r²SCAN gives a neutral oxygen vacancy in Pr₃SmPd₂Sn₂O₁₄ (Pmm2) (remark: 4f moments left out) a ΔM$_{tot}$ per vacancy of 0.00 μB. the study of a defect (r²SCAN, against HSE06's band edges) gives a hydrogen interstitial (H$_\text{i}$) in BaSrCu$_{4}$Te$_{4}$ (barium strontium copper telluride) (P2$_{1}$/m) a ΔH$_{f}$ of the defect at E$_{F}$ = E$_{VBM}$ + E$_{g}$/2 in its most favorable growth limit of 1.32 eV.